Computed values

compound	system	functional	remark	result
amorphous In-Ga-Zn oxide (In:Ga:Zn = 2:1:3)	12 Ga atoms, defect-free, quenched sample 6	LAK on r2SCAN geometries	such values missed their lab check; a learned potential made the glass	average magnitude of the ⁷¹Ga quadrupole coupling constant C_Q over all Ga atoms 15.1 MHz; magnitude of the ⁷¹Ga quadrupole coupling constant C_Q averaged over the 8 atoms with 4 O nearest neighbors 15.4 MHz; magnitude of the ⁷¹Ga quadrupole coupling constant C_Q averaged over the 4 atoms with 5 O nearest neighbors 14.6 MHz
amorphous GaZnO_x (Ga/Zn = 1/2)	24 Ga atoms, undefected host, quenched structure no. 4	LAK on r2SCAN geometries	such values missed their lab check; a learned potential made the glass	average magnitude of the ⁷¹Ga quadrupole coupling constant C_Q over all Ga atoms 14.5 MHz; magnitude of the ⁷¹Ga quadrupole coupling constant C_Q averaged over the 19 atoms with 4 O nearest neighbors 14.9 MHz; magnitude of the ⁷¹Ga quadrupole coupling constant C_Q averaged over the 5 atoms with 5 O nearest neighbors 12.9 MHz